Simulation summary

Calculations on gaseous NiHF (name: fluorohydridonickel) with binary-encounter-Bethe (BEB) theory on Hartree-Fock orbitals with an ωB97M-V threshold (remark: not checked against measurements; its ionization threshold is unsure) yield an ionization rate constant K$_{iz}$ for Maxwellian electrons at T$_{e}$ = 2 eV of 4.8e-17 m³/s.
With binary-encounter-Bethe (BEB) theory on G0W0 levels//ωB97X-D3(BJ), we obtain for gaseous RuHCl2 (name: dichlorohydridoruthenium) (remark: not checked against measurements) an ionization rate constant K$_{iz}$ for Maxwellian electrons at T$_{e}$ = 2 eV of 2.9e-16 m³/s, an ionization rate constant K$_{iz}$ for Maxwellian electrons at T$_{e}$ = 3 eV of 2.7e-15 m³/s, an ionization rate constant K$_{iz}$ for Maxwellian electrons at T$_{e}$ = 5 eV of 1.8e-14 m³/s and an ionization rate constant K$_{iz}$ for Maxwellian electrons at T$_{e}$ = 10 eV of 9.4e-14 m³/s.
With binary-encounter-Bethe (BEB) theory on Hartree-Fock orbitals with an ωB97M-V threshold, we obtain for gaseous TaOCl3 (name: trichlorooxotantalum) (remark: not checked against measurements) an ionization rate constant K$_{iz}$ for Maxwellian electrons at T$_{e}$ = 2 eV of 1.3e-16 m³/s and an ionization rate constant K$_{iz}$ for Maxwellian electrons at T$_{e}$ = 3 eV of 1.5e-15 m³/s.
With binary-encounter-Bethe (BEB) theory on G0W0 levels//ωB97X-D3(BJ), we obtain for gaseous WO2(OMe) (name: methoxodioxotungsten) (remark: not checked against measurements) an ionization rate constant K$_{iz}$ for Maxwellian electrons at T$_{e}$ = 2 eV of 2.2e-16 m³/s, an ionization rate constant K$_{iz}$ for Maxwellian electrons at T$_{e}$ = 3 eV of 2e-15 m³/s, an ionization rate constant K$_{iz}$ for Maxwellian electrons at T$_{e}$ = 5 eV of 1.4e-14 m³/s and an ionization rate constant K$_{iz}$ for Maxwellian electrons at T$_{e}$ = 10 eV of 7.8e-14 m³/s.